| Formula | System | Method | Remark | 10-site mean of the magnitude of C_Q = eQV_zz/h for In-115 where the atom in question is In [MHz] | Smallest absolute ¹¹⁵In quadrupole coupling constant C_Q among 10 sites where the atom is In [MHz] | ¹¹⁵In quadrupole coupling e²qQ/h (C_Q), largest magnitude among 10 sites occupied by In [MHz] | 1σ spread in the magnitude of C_Q(¹¹⁵In) across 10 In sites [MHz] | Average absolute ¹¹⁵In quadrupole coupling constant C_Q for the 4 sites where In is bonded to 5 O [MHz] | Average absolute ¹¹⁵In quadrupole coupling constant C_Q for the 5 sites where In is bonded to 6 O [MHz] |
|---|---|---|---|---|---|---|---|---|---|
| amorphous indium gallium zinc oxide with an atomic ratio of In:Ga:Zn = 1:2:1 | metal atom (of those within 4 Å) whose 1s level changes most at interstitial H (charge +1) | r²SCAN | such values missed their lab check, which had only other elements; a learned potential made the glass; some sites include a lasting rearrangement of the glass | 240 | 147 | 402 | 74 | 253 | 239 |